Calculated properties

NaVTcS<sub>3</sub> (P-1, triclinic) by r²SCAN -> volume 18.4 Å³ per atom
KNaPtP<sub>2</sub> (Cmcm, orthorhombic) by r²SCAN -> volume 23.0 Å³ per atom
Ca<sub>2</sub>OsO<sub>6</sub> (P4<sub>2</sub>/mnm, tetragonal) by r²SCAN -> volume 13.7 Å³ per atom
Tl<sub>5</sub>I<sub>5</sub>Br (C2/m, monoclinic) by r2SCAN+rVV10 -> volume 41.0 Å³ per atom
CaYMgIn (F-43m, cubic) by r²SCAN -> volume 27.6 Å³ per atom
Rb<sub>3</sub>GaSe<sub>3</sub> (C2/m, monoclinic) by r2SCAN+rVV10 -> volume 34.6 Å³ per atom
TlCuPaS<sub>4</sub> (P2<sub>1</sub>/m, monoclinic) by r²SCAN -> volume 22.7 Å³ per atom
K<sub>4</sub>LiReO<sub>6</sub> (C2/m, monoclinic) by r²SCAN -> volume 15.0 Å³ per atom
MnPdCl<sub>6</sub> (P-31m, trigonal) by r2SCAN+U+rVV10 -> volume 24.6 Å³ per atom
Mn<sub>5</sub>Co<sub>8</sub>Ga<sub>3</sub> (R-3m, rhombohedral) by r²SCAN -> volume 11.7 Å³ per atom
BaIr2Zn5 (Immm) by r²SCAN -> volume 20.4 Å³ per atom
Rb2SnVI6 (Fm-3m) by r2SCAN+U+rVV10 -> volume 41.6 Å³ per atom
HgSH (P2<sub>1</sub>/c, monoclinic) by r2SCAN+rVV10 -> volume 19.7 Å³ per atom
YPd4Si (Cmmm) by r²SCAN -> volume 16.9 Å³ per atom
CaMgGa (Pmmn, orthorhombic) by r²SCAN -> volume 24.6 Å³ per atom
Dy<sub>2</sub>NiMnO<sub>6</sub> double perovskite by r2SCAN+U -> volume 10.8 Å³ per atom
Pt<sub>9</sub>AuAl<sub>2</sub> (P4/mmm, tetragonal) by r²SCAN -> volume 15.1 Å³ per atom
RaAt<sub>2</sub> (Fm-3m, cubic) by r2SCAN+rVV10 -> volume 53.5 Å³ per atom
C<sub>14</sub>H<sub>16</sub>O<sub>2</sub> (P-1, triclinic) by r2SCAN+rVV10 -> volume 7.9 Å³ per atom
Sc6PtCu5 (Cmmm) by r²SCAN -> volume 17.1 Å³ per atom
MgAu<sub>4</sub>In (Cmmm, orthorhombic) by r²SCAN -> volume 18.3 Å³ per atom
Sc<sub>12</sub>C<sub>5</sub>S (C2/m, monoclinic) by r²SCAN -> volume 18.3 Å³ per atom
IrPdGe2 (Pmc21) by r²SCAN -> volume 15.8 Å³ per atom
K<sub>3</sub>CePu<sub>2</sub>O<sub>9</sub> (Cm, monoclinic) by r²SCAN -> volume 16.0 Å³ per atom